intermetallic Mg₃Au₂In₃ in P6̄2m, No. 189 by r2SCAN → theoretical SOC-corrected band gap 0.00 eV